crystal & space group & system & functional & remark & computed E_g [eV] & observed \\
\hline
2H-MoTe2 & P63/mmc & - & evGW0 & - & 1.09 & band gap = 1.0 eV (indirect, bulk) \\
TcRuB4 & Pmmn & - & r2SCAN & - & 0.00 & - \\
hexagonal WTeSe & P6_3mc & - & HSE06+D3 & - & 0.99 & - \\
GaSbHBr & P3m1 & - & HSE06 & - & 1.44 & - \\
tetragonal Zn3InO4 & I-42m & - & r2SCAN & - & 0.00 & - \\
GaTaN2 & P63/mmc & - & HSE06 & - & 0.99 & - \\
rhombohedral Mg2AlNbO6 & R3 & - & DD-r2SCANH with spin-orbit coupling & - & 6.70 & - \\
monoclinic Cs3RbPb2Ge2 & C2 & - & r2SCAN+rVV10 & - & 1.06 & - \\
Se2S & P21/c & - & HSE06 & - & 2.38 & - \\
Ga7AlSb4As4 & Pm & - & r2SCAN+rVV10 & - & 0.53 & - \\
orthorhombic TlYO3 & Ibca & - & an optimally tuned hybrid with spin-orbit coupling & - & 2.29 & - \\
rhombohedral Sn2SbTe2 & R3m & - & HSE06 & without spin-orbit coupling & 0.16 & - \\
triclinic Cs6Cd6Te11 & P1 & - & HSE06 & - & 1.02 & - \\
orthorhombic SrMgZn2O4 & Pmn2_1 & - & HSE06 & - & 3.52 & - \\
monoclinic Li2ZnSiS4 & Pc & NSP calculation & r2SCAN+rVV10 & - & 3.96 & Li2ZnSiS4 (orthorhombic): band gap = 3.9 eV \\
Te5Se & C2/c & - & r2SCAN & - & 0.72 & - \\